Formula & Symmetry & System & Theory & Electron work function [eV] \\
\hline
LiNi$_{2}$Si & Fm$\bar{3}$m & (110) face, 7.7 Å film & DFT-PBEsol & 4.12 \\